Within PBE, the Mn_Pd^{0} defect (next to 2 Mn, 8 Pd and 3 Zn) in MnPd4Zn (space group P21/m, #11) (periodic cell with 24 atoms) (remark: not the ground state) is found to have an average DOS within approximately ±0.4 eV of the Fermi level of 0.410 states/eV per atom, a spin polarization near EF of -10.77 %, a net magnetic moment of the simulation cell (spin only) of 22.65 Bohr magnetons and a highest spin magnetic moment among all atomic sites of 3.905 Bohr magnetons.
Within PW91, Zr2CN (space group P4/mmm, #123) is found to have an average DOS within approximately ±0.4 eV of the Fermi level of 0.254 states/eV per atom and an excess enthalpy over a mechanical mixture of Fm-3m ZrN and Fm-3m ZrC of -47.95 meV atom⁻¹.